1. Nb$_4$S$_5$Se$_3$ (#8): r2SCAN+D3(BJ)-ATM formation energy per atom -1.17 eV/atom